Simulation summary

An O atom (bonded to 1 In and 2 Ga; 3.82 Å from the defect) at an O vacancy holding one H (charge -1; as H on metal; the missing O was bonded to 2 In and 1 Zn; nearest metals Zn at 1.8 Å, In at 2.3 Å, In at 2.3 Å, Ga at 3.2 Å and Ga at 3.7 Å) in amorphous InGaZnO4 of low density (4.75 g/cm³) was studied in LAK on r2SCAN geometries (remark: such values missed their lab check; a learned potential made the glass; metals trap two of the electrons, and in HSE06 such forms are almost never as stable as charge +1), where its ¹⁷O quadrupolar coupling constant C_Q equals 5.04 MHz.